First-principles data

compound	space group	theory	calculated E<sub>g</sub> (direct) [eV]
ZnS2	Pa-3	r2SCAN-L	1.85